Calculated properties

* Ca2CuAl3 in P6_3/mmc, (10-10) surface, 4.8-Å-thick slab: DFT (PBEsol) density of states N(E) averaged over approximately EF ± 0.2 eV 0.667 states/eV per atom
* Ti5VPb2O in Cm: r2SCAN meta-GGA volume 16.2 Å³/atom
* VRhSb in F-43m, (110) surface, 10.6-Å-thick slab: DFT (PBEsol) work function Φ 4.49 eV
* RbCuO2 in Cmcm, (100) surface, 12.1 Å film: HISS (remark: doubtful: it includes the strain energy of another functional's geometry) specific surface energy 0.23 J m⁻²
* CaEuFe4Si4 in Cmmm: HSE06 hybrid DFT magnetic moment per atom 1.82 μB per atom
* MoNi6Al in P4/mmm, neutral Mo vacancy, cell size N_atoms = 32: r2SCAN meta-GGA density of states N(E) averaged over approximately EF ± 0.4 eV 0.734 states/eV per atom
* SnGe15 in Amm2, neutral Ge vacancy (site 7 of 11), Sn-rich limit, 32-atom supercell: DFT (PBEsol) (remark: doubtful) defect formation energy 1.41 eV
* FeCoNi3 in I4mm, (100) surface, 7.4-Å-thick slab: HSE06 hybrid DFT calculated bandgap 0.00 eV